Formula & System & Functional & Remark & ε(+1/0) − E_VBM, a-In₃GaZn₂O₈ [eV] & ε(0/-1) − E_VBM, a-In₃GaZn₂O₈ [eV] \\
\hline
V_O–N complex near the a-Al₂O₃/a-In₃GaZn₂O₈ interface & 5.2 Å deep in a-Al₂O₃, measured from interface 1 & HSE06 & one site in one model; this method missed its lab check & 1.48 & 2.00 \\